Formula, System, Theory, Calculated smallest direct gap [eV]
corundum-type Ta2Mg4O9, +2% (11-20) biaxial strain, r2SCAN0, 7.027